Calculated properties

Within r²SCAN, CsVCl6 (space group F-43m) is found to have a volume of 32.9 Å³/atom.